Computed values

## SnSe3 [P2_1/m, No. 11]
r2SCAN+rVV10 results
Pugh's ratio B/G: 1.35
longitudinal elastic wave velocity (vl): 2.77 km/s
sound velocity vT (shear mode): 1.69 km/s
mean acoustic wave velocity: 1.87 km/s
Debye temperature (ΘD): 185 K
minimum lattice thermal conductivity: 0.38 W/(m K)

## Ho5Tl3 [I4/mcm, No. 140]
r2SCAN meta-GGA results
remark: metallic, and in good metals electrons carry most of the heat
Pugh's ratio B/G: 1.67
longitudinal elastic wave velocity (vl): 3.23 km/s
sound velocity vT (shear mode): 1.86 km/s
mean acoustic wave velocity: 2.07 km/s
Debye temperature (ΘD): 202 K
minimum lattice thermal conductivity: 0.42 W/(m K)

## MnInTiS3 [Cmcm, No. 63]
r2SCAN meta-GGA results
Pugh's ratio B/G: 1.23
longitudinal elastic wave velocity (vl): 4.15 km/s
sound velocity vT (shear mode): 2.59 km/s
mean acoustic wave velocity: 2.85 km/s
Debye temperature (ΘD): 316 K
minimum lattice thermal conductivity: 0.72 W/(m K)

## Ca2Pd3PtGe4 [P-4m2, No. 115]
r2SCAN meta-GGA results
remark: metallic, and in good metals electrons carry most of the heat
Pugh's ratio B/G: 4.18
longitudinal elastic wave velocity (vl): 4.15 km/s
sound velocity vT (shear mode): 1.77 km/s
mean acoustic wave velocity: 2.00 km/s
Debye temperature (ΘD): 224 K
minimum lattice thermal conductivity: 0.60 W/(m K)

## V6CoAs [Pm-3, No. 200]
r2SCAN meta-GGA results
remark: metallic, and in good metals electrons carry most of the heat
Pugh's ratio B/G: 2.12
longitudinal elastic wave velocity (vl): 6.83 km/s
sound velocity vT (shear mode): 3.68 km/s
mean acoustic wave velocity: 4.11 km/s
Debye temperature (ΘD): 523 K
minimum lattice thermal conductivity: 1.4 W/(m K)

## Y5SiBi4 [I4/m, No. 87]
r2SCAN+rVV10 results
remark: metallic, and in good metals electrons carry most of the heat
Pugh's ratio B/G: 1.97
longitudinal elastic wave velocity (vl): 3.78 km/s
sound velocity vT (shear mode): 2.08 km/s
mean acoustic wave velocity: 2.32 km/s
Debye temperature (ΘD): 223 K
minimum lattice thermal conductivity: 0.46 W/(m K)

## La2Ga3Al3 [P-6m2, No. 187]
r2SCAN meta-GGA results
remark: metallic, and in good metals electrons carry most of the heat
Pugh's ratio B/G: 1.51
longitudinal elastic wave velocity (vl): 4.88 km/s
sound velocity vT (shear mode): 2.89 km/s
mean acoustic wave velocity: 3.20 km/s
Debye temperature (ΘD): 341 K
minimum lattice thermal conductivity: 0.76 W/(m K)

## PdCu4Au [F-43m, No. 216]
r2SCAN meta-GGA results
remark: metallic, and in good metals electrons carry most of the heat
Pugh's ratio B/G: 3.17
longitudinal elastic wave velocity (vl): 4.41 km/s
sound velocity vT (shear mode): 2.08 km/s
mean acoustic wave velocity: 2.34 km/s
Debye temperature (ΘD): 296 K
minimum lattice thermal conductivity: 0.86 W/(m K)

## LaYCu3 [Cmcm]
r2SCAN meta-GGA results
remark: metallic, and in good metals electrons carry most of the heat
Pugh's ratio B/G: 4.84
longitudinal elastic wave velocity (vl): 3.70 km/s
sound velocity vT (shear mode): 1.49 km/s
mean acoustic wave velocity: 1.69 km/s
Debye temperature (ΘD): 182 K
minimum lattice thermal conductivity: 0.49 W/(m K)

## Zr2PdGa [Amm2, No. 38]
r2SCAN meta-GGA results
remark: metallic, and in good metals electrons carry most of the heat
Pugh's ratio B/G: 2.84
longitudinal elastic wave velocity (vl): 4.96 km/s
sound velocity vT (shear mode): 2.43 km/s
mean acoustic wave velocity: 2.73 km/s
Debye temperature (ΘD): 304 K
minimum lattice thermal conductivity: 0.76 W/(m K)

## VWMn4 [F-43m]
r2SCAN meta-GGA results
remark: metallic, and in good metals electrons carry most of the heat
Pugh's ratio B/G: 1.28
longitudinal elastic wave velocity (vl): 5.38 km/s
sound velocity vT (shear mode): 3.33 km/s
mean acoustic wave velocity: 3.67 km/s
Debye temperature (ΘD): 469 K
minimum lattice thermal conductivity: 1.2 W/(m K)

## Ta5Nb [Cmmm, No. 65]
r2SCAN meta-GGA results
remark: metallic, and in good metals electrons carry most of the heat
Pugh's ratio B/G: 3.24
longitudinal elastic wave velocity (vl): 4.28 km/s
sound velocity vT (shear mode): 2.00 km/s
mean acoustic wave velocity: 2.25 km/s
Debye temperature (ΘD): 256 K
minimum lattice thermal conductivity: 0.67 W/(m K)

## Zr5Sb3 [Pnma]
r2SCAN meta-GGA results
remark: metallic, and in good metals electrons carry most of the heat
Pugh's ratio B/G: 2.46
longitudinal elastic wave velocity (vl): 4.84 km/s
sound velocity vT (shear mode): 2.49 km/s
mean acoustic wave velocity: 2.79 km/s
Debye temperature (ΘD): 293 K
minimum lattice thermal conductivity: 0.68 W/(m K)

## SrNb6Sn6 [P6/mmm, No. 191]
r2SCAN meta-GGA results
remark: metallic, and in good metals electrons carry most of the heat
Pugh's ratio B/G: 1.61
longitudinal elastic wave velocity (vl): 5.16 km/s
sound velocity vT (shear mode): 3.01 km/s
mean acoustic wave velocity: 3.34 km/s
Debye temperature (ΘD): 355 K
minimum lattice thermal conductivity: 0.79 W/(m K)

## Rh3PtBi4 [P2/m, No. 10]
r2SCAN meta-GGA results
remark: metallic, and in good metals electrons carry most of the heat
Pugh's ratio B/G: 3.01
longitudinal elastic wave velocity (vl): 3.71 km/s
sound velocity vT (shear mode): 1.78 km/s
mean acoustic wave velocity: 2.00 km/s
Debye temperature (ΘD): 214 K
minimum lattice thermal conductivity: 0.52 W/(m K)

## MgInGa [F-43m, No. 216]
r2SCAN meta-GGA results
remark: metallic, and in good metals electrons carry most of the heat
Pugh's ratio B/G: 1.89
longitudinal elastic wave velocity (vl): 4.13 km/s
sound velocity vT (shear mode): 2.30 km/s
mean acoustic wave velocity: 2.56 km/s
Debye temperature (ΘD): 270 K
minimum lattice thermal conductivity: 0.61 W/(m K)

## GaCrWO6 [P42nm]
r2SCAN+U results
Pugh's ratio B/G: 2.02
longitudinal elastic wave velocity (vl): 7.32 km/s
sound velocity vT (shear mode): 3.99 km/s
mean acoustic wave velocity: 4.46 km/s
Debye temperature (ΘD): 608 K
minimum lattice thermal conductivity: 1.8 W/(m K)

## NaVO2F2 [P21]
r2SCAN meta-GGA results
Pugh's ratio B/G: 2.22
longitudinal elastic wave velocity (vl): 5.02 km/s
sound velocity vT (shear mode): 2.66 km/s
mean acoustic wave velocity: 2.98 km/s
Debye temperature (ΘD): 380 K
minimum lattice thermal conductivity: 1.1 W/(m K)

## La3Pt4In2Ge2 [P-3m1]
r2SCAN meta-GGA results
remark: metallic, and in good metals electrons carry most of the heat
Pugh's ratio B/G: 3.32
longitudinal elastic wave velocity (vl): 3.60 km/s
sound velocity vT (shear mode): 1.67 km/s
mean acoustic wave velocity: 1.88 km/s
Debye temperature (ΘD): 196 K
minimum lattice thermal conductivity: 0.47 W/(m K)

## PbNiF6 [R-3, No. 148]
r2SCAN+U results
Pugh's ratio B/G: 1.19
longitudinal elastic wave velocity (vl): 3.37 km/s
sound velocity vT (shear mode): 2.12 km/s
mean acoustic wave velocity: 2.34 km/s
Debye temperature (ΘD): 293 K
minimum lattice thermal conductivity: 0.75 W/(m K)

## TaO2F [Imma, No. 74]
r2SCAN meta-GGA results
Pugh's ratio B/G: 2.12
longitudinal elastic wave velocity (vl): 6.93 km/s
sound velocity vT (shear mode): 3.73 km/s
mean acoustic wave velocity: 4.16 km/s
Debye temperature (ΘD): 501 K
minimum lattice thermal conductivity: 1.3 W/(m K)

## Rb2US3 [C2/m, No. 12]
r2SCAN+rVV10 results
Pugh's ratio B/G: 1.86
longitudinal elastic wave velocity (vl): 3.71 km/s
sound velocity vT (shear mode): 2.07 km/s
mean acoustic wave velocity: 2.31 km/s
Debye temperature (ΘD): 222 K
minimum lattice thermal conductivity: 0.46 W/(m K)

## LaYPd2Ga2 [P-3m1, No. 164]
r2SCAN meta-GGA results
remark: metallic, and in good metals electrons carry most of the heat
Pugh's ratio B/G: 4.59
longitudinal elastic wave velocity (vl): 3.77 km/s
sound velocity vT (shear mode): 1.55 km/s
mean acoustic wave velocity: 1.75 km/s
Debye temperature (ΘD): 188 K
minimum lattice thermal conductivity: 0.50 W/(m K)

## Zr2RuGa3 [P6_3/mmc, No. 194]
r2SCAN meta-GGA results
remark: metallic, and in good metals electrons carry most of the heat
Pugh's ratio B/G: 1.71
longitudinal elastic wave velocity (vl): 5.73 km/s
sound velocity vT (shear mode): 3.28 km/s
mean acoustic wave velocity: 3.65 km/s
Debye temperature (ΘD): 425 K
minimum lattice thermal conductivity: 1.0 W/(m K)

## Sr2LaNbN4 [Pmn2_1, No. 31]
r2SCAN meta-GGA results
Pugh's ratio B/G: 5.66
longitudinal elastic wave velocity (vl): 4.56 km/s
sound velocity vT (shear mode): 1.73 km/s
mean acoustic wave velocity: 1.96 km/s
Debye temperature (ΘD): 217 K
minimum lattice thermal conductivity: 0.62 W/(m K)

## ScMg5Rh6 [Cmmm]
r2SCAN meta-GGA results
remark: metallic, and in good metals electrons carry most of the heat
Pugh's ratio B/G: 1.99
longitudinal elastic wave velocity (vl): 5.51 km/s
sound velocity vT (shear mode): 3.02 km/s
mean acoustic wave velocity: 3.37 km/s
Debye temperature (ΘD): 407 K
minimum lattice thermal conductivity: 1.1 W/(m K)

## RbWF6 [P-1]
r2SCAN+U results
Pugh's ratio B/G: 1.87
longitudinal elastic wave velocity (vl): 2.47 km/s
sound velocity vT (shear mode): 1.38 km/s
mean acoustic wave velocity: 1.53 km/s
Debye temperature (ΘD): 181 K
minimum lattice thermal conductivity: 0.46 W/(m K)

## InSiTe3 [P-31m, No. 162]
r2SCAN+rVV10 results
Pugh's ratio B/G: 1.72
longitudinal elastic wave velocity (vl): 2.95 km/s
sound velocity vT (shear mode): 1.69 km/s
mean acoustic wave velocity: 1.88 km/s
Debye temperature (ΘD): 177 K
minimum lattice thermal conductivity: 0.35 W/(m K)

## La(CN2)Cl [P2_1/m, No. 11]
r2SCAN meta-GGA results
Pugh's ratio B/G: 2.14
longitudinal elastic wave velocity (vl): 5.50 km/s
sound velocity vT (shear mode): 2.95 km/s
mean acoustic wave velocity: 3.29 km/s
Debye temperature (ΘD): 388 K
minimum lattice thermal conductivity: 1.0 W/(m K)

## BaRh6Sb4 [P-6m2]
r2SCAN meta-GGA results
remark: metallic, and in good metals electrons carry most of the heat
Pugh's ratio B/G: 2.78
longitudinal elastic wave velocity (vl): 4.70 km/s
sound velocity vT (shear mode): 2.32 km/s
mean acoustic wave velocity: 2.60 km/s
Debye temperature (ΘD): 291 K
minimum lattice thermal conductivity: 0.73 W/(m K)

## Sr2V3O8(OH) [P2_1/m, No. 11]
r2SCAN+U results
Pugh's ratio B/G: 2.22
longitudinal elastic wave velocity (vl): 5.91 km/s
sound velocity vT (shear mode): 3.14 km/s
mean acoustic wave velocity: 3.50 km/s
Debye temperature (ΘD): 448 K
minimum lattice thermal conductivity: 1.2 W/(m K)

## Na3BP2 [P2_1/c, No. 14]
r2SCAN meta-GGA results
Pugh's ratio B/G: 2.52
longitudinal elastic wave velocity (vl): 4.82 km/s
sound velocity vT (shear mode): 2.46 km/s
mean acoustic wave velocity: 2.75 km/s
Debye temperature (ΘD): 289 K
minimum lattice thermal conductivity: 0.67 W/(m K)